Simulation summary

PdCd4Au2 (space group P-4m2) was studied in PET-MAD-S 1.6 (machine-learned potential), where its formation energy equals -0.2 eV atom⁻¹.

KBrF (space group I4/mmm, no. 139) was studied in HSE06, where its calculated band-gap energy equals 3.4 eV.

Within LDA, Ag2ScAlO4 (space group P2/m) (1 + 1 superlattice) (remark: doubtful: it includes the strain energy of another functional's geometry) is found to have a formation energy of -2.3 eV atom⁻¹.

Within SevenNet-0 (machine-learned potential), intermetallic Pd$_2$AlCu (space group Pmma, no. 51) (periodic 2/2 multilayer) is found to have a bulk elastic modulus of 158 GPa.

Within MACE-MPA-0 (machine-learned potential), intermetallic Ta$_4$FeCo (space group I422, no. 97) is found to have a bulk elastic modulus of 241 GPa.

Within r2SCAN, intermetallic Ti$_4$Fe$_3$Ir (space group P4/mmm, no. 123) (remark: doubtful) is found to have a formation energy of -0.4 eV atom⁻¹.

cesium lanthanum cadmium sulfide (CsLaCdS$_3$) (space group Cmcm, no. 63) was studied in r2SCAN (remark: doubtful: two programs disagree under PBEsol), where its harmonic average of the effective mass of holes over crystal directions equals 1.196 m0.

PdPt$_2$NiSiGe (space group P3m1, no. 156) (periodic 2/2 multilayer) was studied in r2SCAN, where its formation energy equals -0.5 eV atom⁻¹.

Within LDA, intermetallic ScRuGa (space group Imma, no. 74) is found to have a density of states within about 0.4 eV of the Fermi energy of 0.749 states/eV per atom.

Within r²SCAN+rVV10, SrFeO2 (space group Cmcm) is found to have a net magnetization of 1.0 μB/atom.

niobium molybdenum nitride (NbMoN) (space group P4/nmm, no. 129) was studied in vdW-DF-cx (remark: doubtful: it includes the strain energy of another functional's geometry), where its formation energy equals -1.1 eV atom⁻¹.

Within LDA, barium calcium mercury germanide (BaCaHg$_2$Ge$_2$) (space group P$\bar{6}$m2, no. 187) (periodic 2/2 multilayer) (remark: doubtful) is found to have a density of states within about 0.4 eV of the Fermi energy of 0.225 states/eV per atom.